PET-OMat-S (machine-learned potential) gives AlZnIr4B4 (C2/m) (remark: doubtful: it relaxed to a cell whose proportions differ from the given one's by over 8%) a shear modulus (Hill average) of 80.90 GPa and a Young's modulus (Hill average) of 215.5 GPa.